First-principles data

We ran r²SCAN+rVV10 on Ca-doped wurtzite ZnS with Ca on 25% of cation sites (stress-free, one quasi-random Zn36Ca12S48 cell, single domain) and found that its e33 (clamped-ion) is -0.55 C/m², its e33, ionic part is 1.27 C/m² and its elastic stiffness coefficient C33, clamped-ion contribution is 150 GPa.

When polar Pca2₁ HfO2 with cation-site fractions of 3.12% Ba and 6.25% Ta (stress-free, one quasi-random Hf29Ta2BaO64 cell, single domain, axis 1 the long one and 3 along the polarization as counted from fluorite) is calculated with r²SCAN+rVV10, the e33 (clamped-ion) is 0.62 C/m², the e33, ionic part is -2.11 C/m² and the elastic stiffness coefficient C33, clamped-ion contribution is 445 GPa.

We ran r²SCAN+rVV10 on Mg-doped wurtzite ZnS with Mg on 50% of cation sites (stress-free, one quasi-random Zn24Mg24S48 cell, single domain) and found that its e33 (clamped-ion) is -0.54 C/m², its e33, ionic part is 0.99 C/m² and its elastic stiffness coefficient C33, clamped-ion contribution is 155 GPa.

When La,H-codoped polar orthorhombic HfO2 (Pca2₁) with La on 6.25% of cation sites and H on 3.12% of anion sites (stress-free, one quasi-random Hf30La2O62H2 cell, single domain, axis 1 the long one and 3 along the polarization as counted from fluorite) is calculated with r²SCAN+rVV10, the e33 (clamped-ion) is 0.58 C/m², the e33, ionic part is -2.04 C/m² and the elastic stiffness coefficient C33, clamped-ion contribution is 432 GPa.

When Hf0.5Zr0.5O2:Ti (Pca2₁, Ti on 12.5% of cation sites) ((111) film at -2% biaxial strain, one quasi-random Hf14Zr14Ti4O64 cell, single domain, axis 1 the long one and 3 along the polarization as counted from fluorite) is calculated with r²SCAN+rVV10, the e33 (clamped-ion) is 0.67 C/m², the e33, ionic part is -2.73 C/m² and the elastic stiffness coefficient C33, clamped-ion contribution is 459 GPa.

We ran r²SCAN+rVV10 on Hf0.75Zr0.25O2:Ti (Pca2₁, Ti on 6.25% of cation sites) (stress-free, one quasi-random Hf23Zr7Ti2O64 cell, single domain, axis 1 the long one and 3 along the polarization as counted from fluorite) and found that its e33 (clamped-ion) is 0.64 C/m², its e33, ionic part is -2.29 C/m² and its elastic stiffness coefficient C33, clamped-ion contribution is 448 GPa.

We ran r²SCAN+rVV10 on Cd-doped wurtzite ZnS with Cd on 41.7% of cation sites (stress-free, one quasi-random Zn28Cd20S48 cell, single domain) and found that its e33 (clamped-ion) is -0.69 C/m², its e33, ionic part is 1.05 C/m² and its elastic stiffness coefficient C33, clamped-ion contribution is 163 GPa.

When polar Pca2₁ ZrO2 containing Ca on 6.25% of cation sites together with compensating O-site vacancies on 3.12% of O sites ((111) film at 0% biaxial strain, one quasi-random Zr30Ca2O62 cell, single domain, axis 1 the long one and 3 along the polarization as counted from fluorite) is calculated with r²SCAN+rVV10 (remark: the polar phase is strongly distorted), the e33 (clamped-ion) is 0.43 C/m², the e33, ionic part is -0.07 C/m² and the elastic stiffness coefficient C33, clamped-ion contribution is 437 GPa.